formula & case & method & remark & result \\
\hline
alpha-cristobalite SiO$_{2}$ (101) surface carrying 4.9 × 10¹⁴ single silanols/cm² & band of the O-H stretch of weakly hydrogen-bonded OH bonded to Si (2 modes per cell) at the reacting site before the step O-H* + SiPh(OMe)3 → O-SiPh(OMe)2* + MeOH, cell area 1.6 nm² & rev-vdW-DF2 & - & mean bond distance of the stretching bonds 0.981 Å \\
interstitial O in amorphous InGaZnO4 (cooled at 270 K/ps) & at a site where it rests at charge 0 as a peroxide ion, with O bonded to Ga at 1.95 Å, Zn at 2.02 Å, and O bonded to Zn at 1.95 Å, In at 2.15 Å, Fermi level at the conduction band minimum, against ½O2 & hybrid DFT (HSE06) & a learned potential made the glass; not checked against measurements, and a related check on crystals missed; one site in one model & formation energy of the defect in the 0 charge state 0.66 eV; formation energy of the defect in the -2 charge state -1.32 eV \\